DFT results

When the gas-phase electron-impact dissociative ionization e + BOCl → BCl⁺ + O + 2e is calculated with PBE0-D3(BJ)//ωB97X-D3(BJ) (remark: not checked against measurements), the thermochemical threshold energy at 0 K is 17.95 eV.